r²SCAN+rVV10 gives Cl6 Np1 Pd1 (C2/m) an electron density of states mass of 9.0 m_e, an effective density of conduction states at 300 K of 6.7e+20 per cm³, a distance to the next conduction band of its spin of 0.08 eV, a hole mass of 9.3 m_e, a hole density of states mass of 11 m_e and an effective density of valence states at 300 K of 9.1e+20 per cm³.